Computed values

Q: What does r2SCAN give for the bound Br–vacancy pair, with the vacancy on the Al site, in IrAl in Pm-3m, cubic (Br next to 8 Ir and 6 Al) (remark: the real crystal is probably full of vacancies, unlike this ideal one)?
A: The Bader charge of Br is -0.26 e and the Bader volume of Br is 15.1 Å³.